| compound | symmetry | method | remark | result |
|---|---|---|---|---|
| Cu2MnGeS4 | Pmn21 | r2SCAN and PBEsol+U | signs depend on the cell's orientation | piezoelectric matrix element d15 (strain-charge form) -1.7 pC/N; piezoelectric matrix element d24 (strain-charge form) -2.6 pC/N; piezoelectric matrix element d31 (strain-charge form) -1.5 pC/N; piezoelectric matrix element d32 (strain-charge form) -1.6 pC/N; piezoelectric matrix element d33 (strain-charge form) 2.7 pC/N |
| BaSiB2Se6 | P1 | DFT (r2SCAN) | signs depend on the cell's orientation | piezoelectric matrix element d21 (strain-charge form) 0.1 pC/N; piezoelectric matrix element d22 (strain-charge form) 0.4 pC/N; piezoelectric matrix element d23 (strain-charge form) 0.0 pC/N; piezoelectric matrix element d24 (strain-charge form) 11.6 pC/N; piezoelectric matrix element d25 (strain-charge form) 1.3 pC/N; piezoelectric matrix element d26 (strain-charge form) -18.0 pC/N |
| Ag3InF8 | P1 | PBEsol+U | signs depend on the cell's orientation | piezoelectric matrix element d21 (strain-charge form) 4.4 pC/N; piezoelectric matrix element d22 (strain-charge form) -5.4 pC/N; piezoelectric matrix element d23 (strain-charge form) 0.8 pC/N; piezoelectric matrix element d24 (strain-charge form) -2.8 pC/N; piezoelectric matrix element d25 (strain-charge form) 3.3 pC/N; piezoelectric matrix element d26 (strain-charge form) -0.2 pC/N |
| triclinic Sr3YCr2O8 | P1, no. 1 | r2SCAN+U and HSE06 | signs depend on the cell's orientation | piezoelectric matrix element d21 (strain-charge form) 0.9 pC/N; piezoelectric matrix element d22 (strain-charge form) -3.0 pC/N; piezoelectric matrix element d23 (strain-charge form) 0.4 pC/N; piezoelectric matrix element d24 (strain-charge form) 1.9 pC/N; piezoelectric matrix element d25 (strain-charge form) -0.7 pC/N; piezoelectric matrix element d26 (strain-charge form) -1.0 pC/N |
| tetragonal BaNbO2N | P4mm, no. 99 | DFT (r2SCAN) | signs depend on the cell's orientation | piezoelectric matrix element d15 (strain-charge form) -26.9 pC/N; piezoelectric matrix element d31 (strain-charge form) 11.7 pC/N; piezoelectric matrix element d33 (strain-charge form) -62.2 pC/N |
| tetragonal Ti2Pd2GaSb | I-42d, no. 122 | DFT (r2SCAN) | signs depend on the cell's orientation | piezoelectric matrix element d14 (strain-charge form) 0.4 pC/N; piezoelectric matrix element d36 (strain-charge form) 1.6 pC/N |
| monoclinic Cu2ZnSiTeS3 | Cm, no. 8 | DFT (r2SCAN) | signs depend on the cell's orientation | piezoelectric matrix element d31 (strain-charge form) -0.3 pC/N; piezoelectric matrix element d32 (strain-charge form) -0.8 pC/N; piezoelectric matrix element d33 (strain-charge form) 1.5 pC/N; piezoelectric matrix element d35 (strain-charge form) -0.4 pC/N |
| monoclinic ZrTiMoO6 | Pc, no. 7 | r2SCAN+U and HSE06 | signs depend on the cell's orientation | piezoelectric matrix element d31 (strain-charge form) 0.0 pC/N; piezoelectric matrix element d32 (strain-charge form) -0.2 pC/N; piezoelectric matrix element d33 (strain-charge form) 0.3 pC/N; piezoelectric matrix element d35 (strain-charge form) -1.4 pC/N |